{"formula": "WHfSTe3", "sg": "No. 164", "xc": "rev-vdW-DF2", "D(E) averaged from about 0.4 eV below to about 0.4 eV above E_F [states/eV per atom]": 0.386}
{"formula": "GaSnTe2", "sg": "No. 123", "xc": "r²SCAN", "remark": "without LO-TO splitting", "maximum zone-center phonon frequency (no LO-TO splitting) [cm⁻¹]": 86}